Simulation summary

Al$_2$CoPd$_6$ (Fmmm), +1% biaxial strain in the (001) plane / PBEsol / lattice constant a 4.026 Å / lattice constant b 10.51 Å / lattice constant c 11.87 Å / density 9.936 g/cm³ / mean distance to the nearest neighbour 2.540 Å / shortest distance from Al to its first shell of neighbours 2.508 Å
MgPt$_4$Sn$_2$Sr (R-3m), +1% uniaxial strain along [0001] / r2SCAN / lattice constant a 4.499 Å / lattice constant c 27.84 Å / density 11.53 g/cm³ / mean distance to the nearest neighbour 2.721 Å / shortest distance from Sr to its first shell of neighbours 3.321 Å / longest distance from Sr to its first shell of neighbours 3.845 Å
PbS (Pm-3m) / r2SCAN / lattice constant a 3.637 Å / density 8.259 g/cm³ / mean distance to the nearest neighbour 3.150 Å; vs lab value: PbS (cubic, Fm-3m): density 7.61 g/cm³
Y2ScAlN4 (C2/m) / PBEsol / lattice constant a 10.68 Å / lattice constant b 3.236 Å / lattice constant c 5.658 Å / density 5.264 g/cm³ / mean distance to the nearest neighbour 2.241 Å / β of the conventional cell 99.35 °
CrCs$_4$Te$_4$ (I-42m) / PBEsol / lattice constant a 7.492 Å / lattice constant c 14.92 Å / density 4.339 g/cm³ / mean distance to the nearest neighbour 3.086 Å
TaMoAsP (Imm2) / r2SCAN / lattice constant a 3.309 Å / lattice constant b 3.374 Å / lattice constant c 11.40 Å / density 9.987 g/cm³ / mean distance to the nearest neighbour 2.506 Å / shortest distance from Ta to its first shell of neighbours 2.525 Å
SrCaSn2O6 (P4/mmm) / r2SCAN / lattice constant a 5.721 Å / lattice constant c 4.044 Å / density 5.784 g/cm³ / mean distance to the nearest neighbour 2.189 Å
chalcopyrite AlCuSe$_2$ / HSE06 / lattice constant a 5.630 Å / lattice constant c 11.03 Å / density 4.718 g/cm³ / mean distance to the nearest neighbour 2.410 Å / shortest distance from Al to its first shell of neighbours 2.399 Å / longest distance from Al to its first shell of neighbours 2.399 Å; vs lab value: a = 5.604, c = 10.977 Å (chalcopyrite), density 4.7 g/cm³ (chalcopyrite)